Computed values

LDA+U gives orthorhombic Ba3Ti2O7 in Imm2, no. 44 a theoretical band gap of 2.43 eV. HSE06+D3(BJ) gives trigonal Ti3S4Te2 in P-3m1, no. 164 (ε_biax = -2.25% in the (0001) plane) a theoretical band gap of 0.00 eV. r2SCAN+D3(BJ) predicts that hexagonal SnTe2 (tin ditelluride) in P63mc, no. 186 (uniaxial [0001] strain of +3%) has a theoretical band gap of 0.00 eV. r²SCAN gives orthorhombic CaMnO2 in Pmmn, no. 59 (P = 2 GPa) a theoretical band gap of 1.25 eV. optB86b-vdW predicts that Y2PbSi in Amm2 (on the lattice of Y2SiGe) has a theoretical band gap of 0.00 eV. HSE06+D3 predicts that triclinic ordered Ca0.5Sr0.5PTe1.5Se1.5 in P1, no. 1 has a theoretical band gap of 2.59 eV. vdW-DF-cx predicts that orthorhombic ZrNiSn (zirconium nickel stannide) in Cmcm, no. 63 has a theoretical band gap of 0.00 eV. In experiments on ZrNiSn (half-Heusler, F-43m), the band gap is 0.66 eV (single crystal, ARPES). BEEF-vdW predicts that trigonal ordered Ba0.5Ca0.5AgAs in P-3m1, no. 164 (uniaxial [11-20] strain of -0.75%) has a theoretical band gap of 0.00 eV.